Simulation summary

At the MACE-MPA-0 (machine-learned potential) level, PbSn<sub>4</sub>Se<sub>5</sub> [I4/mmm, tetragonal] shows a shear modulus (Hill average) of 19.76 GPa, a Young's modulus (Hill average) of 51.93 GPa, an elastic constant C11 of 73.13 GPa, an elastic constant C12 of 50.41 GPa, an elastic constant C13 of 16.24 GPa and an elastic constant C33 of 106.8 GPa.

At the PBE level, Be2Zn2Se3Te [Pmm2] shows a shear modulus (Hill average) of 34.65 GPa, a Young's modulus (Hill average) of 87.36 GPa, a highest zone-centre vibration of the computed cell of 491.7 cm⁻¹, a Poisson's ratio (Hill average) of 0.261, a longitudinal speed of sound in a polycrystal of 4.670 km/s and a transverse speed of sound in a polycrystal of 2.657 km/s.

According to rVV10, α-SnO has a shear modulus (Hill average) of 22.15 GPa, a Young's modulus (Hill average) of 55.90 GPa, an elastic constant C11 of 89.58 GPa, an elastic constant C12 of 80.31 GPa, an elastic constant C13 of 16.26 GPa and an elastic constant C33 of 32.95 GPa.

At the PET-MAD-S 1.6 (machine-learned potential) level, Cd<sub>3</sub>ZnSe<sub>2</sub>Te<sub>2</sub> [Cmm2, orthorhombic] shows a shear modulus (Hill average) of 16.95 GPa, a Young's modulus (Hill average) of 45.10 GPa, a Poisson's ratio (Hill average) of 0.330, a longitudinal speed of sound in a polycrystal of 3.458 km/s, a transverse speed of sound in a polycrystal of 1.740 km/s and an elastic Debye temperature of 186.4 K.